Simulation summary

Calculations on K₂AgAuS₂ (space group #14) with r2SCANh, of the electrons alone, at long wavelengths yield a Δn of 0.454 and a n of 1.907.
Calculations on MgTeS₃ (space group #173) with r2SCAN+rVV10 yield a density of 3.42 g/cm³, an energy relative to competing phases of 94 meV/atom and a cohesive energy of the solid of 3.30 eV per atom.
With r2SCAN+rVV10, from the optical spectrum, we obtain for Ca₂InSb₁₃ (space group #225) a conduction-electron plasma energy of 4.69 eV.
Calculations on TiWNi₆ (space group #187) with r2SCAN meta-GGA yield a density of 10.54 g/cm³, an energy relative to competing phases of 23 meV/atom, a cohesive energy of the solid of 5.32 eV per atom and a DOS(E_F) of 0.40 per eV per atom.
Calculations on V₃N₂ (space group #167) with r2SCAN meta-GGA yield a magnetic moment per atom of 0.00 μB per atom.
With r2SCAN meta-GGA, we obtain for V₂Mn₃Fe₄Si₃ (space group #164) a density of 7.35 g/cm³, an energy relative to competing phases of 28 meV/atom, a cohesive energy of the solid of 4.64 eV per atom and a DOS(E_F) of 0.22 per eV per atom.
Calculations on Na₆LaSb₃ (space group #71) with HSE06 hybrid DFT yield a formation enthalpy of -0.64 eV per atom.
With r2SCAN meta-GGA, we obtain for zinc metasilicate (space group #60) a calculated minimum direct band gap of 4.13 eV.